tetragonal Ru2SrBGe2 (P4/mmm), neutral C interstitial defect, 24-atom cell / DFT-PBEsol / near-Fermi-level density of states (DOS, window half-width ≈ 0.4 eV): 0.295 states/eV per atom
tetragonal AgSrSi (I-4m2), neutral vacant Sr site (next to 8 Ag and 4 Si), 30-atom cell / DFT-PBEsol / near-Fermi-level density of states (DOS, window half-width ≈ 0.4 eV): 0.522 states/eV per atom
cubic Pd4FeZr (F-43m) / r2SCAN-L / total magnetic moment per atom: 0.52 μB per atom
tetragonal Cu4Ni (I4/m) / r2SCAN+rVV10 / V/N: 11.0 Å³ per atom